First-principles data

Crystal, Symmetry, Method, Cell volume per atom [Å^3/atom]
La2RuMnO6, Fm-3m, CHGNet 0.3.0 (machine-learned potential), 12.9
PtPdGeSi, Pmn21, DFT-PBEsol, 15.3